r²SCAN gives Sc2(CN2)3 [R-3c] a dominant Raman mode frequency of 309 cm-1, a percent area of the most intense Raman band of 28, a differential Raman cross section per unit volume of the strongest line of 540 ×10⁻⁹ per cm per sr, a sum of the scattering efficiencies of all Raman lines of 1900 ×10⁻⁹ per cm per sr and an average ion-clamped dielectric constant of 4.32.